DFT results

Within r²SCAN, V3Ge on GaAs(110) is found to have an interfacial energy of 1.01 J/m².
Within r²SCAN, interstitial hydrogen impurity at the interface between Pd(001) and GaN(0001) (1.42×10¹⁴ cm⁻²) (remark: a lone dopant may differ; an idealized interface; this method failed its lab check on Si and Ge) is found to have an interstitial site energy in the bulk-like region of GaN, referenced to the main interfacial site of 2.50 eV, a relative energy of the interface interstitial (main interface site as zero) of 0.00 eV and a ΔE (interstitial in Pd bulk minus main interface site) of 0.13 eV.